DFT results

Task: estimate the r²SCAN+rVV10 result for a surface Rh atom (bonded to 9 Rh, and to Si of the adsorbate; 0.1 Å above the adsorbate-free surface's top heavy atom; one of 2 alike) beside reacted SiH2I2 (split into SiH (on Rh), H (on Rh) and 2 × I (on Rh)) on clean (111) surface of rhodium (coverage 1.01 per nm²) (remark: other products may be lower).
Answer: d_min(Rh–Rh) 2.66 Å, longest Rh–Rh bond length 2.78 Å and length of the Rh-Si bond to the adsorbed species 2.29 Å